According to DFT (r2SCAN), Ag replacing Al in α-aluminum oxide [R3̄c, No. 167] (total magnetization (μB): 1 for q = -1, 0 for q = -2) (remark: such values missed their lab check) has a reorganisation energy λ for q = -1, starting at the q = -2 equilibrium geometry of 1.31 eV, a Huang-Rhys parameter for charge state -1, from the relaxed geometry of charge state -2 of 39, an effective mode energy in charge state -1, one-dimensional -1/-2 configuration coordinate of 26 meV, a reorganisation energy λ for q = -2, starting at the q = -1 equilibrium geometry of 1.41 eV, a Huang-Rhys parameter for charge state -2, from the relaxed geometry of charge state -1 of 46 and an effective mode energy in charge state -2, one-dimensional -1/-2 configuration coordinate of 24 meV.